First-principles data

Crystal, System, Functional, Remark, Shortest Pt–Si bond length between adsorbate and surface [Å], Shortest C–Si bond length between adsorbate and surface [Å], Maximum Pt-C bond length within the adsorbate [Å], max. C-C bond length (adsorbate) [Å]
"Pt(CH2CHCH2)2 adsorbed on a PtSi(011) slab (axes b < a < c), Si-terminated and precovered with 15.8 Si per nm²", 1.58 nm² surface supercell, rev-vdW-DF2, the surface itself rearranges; the search may have missed a lower arrangement of the layer, 2.34, 1.94, 2.42, 1.50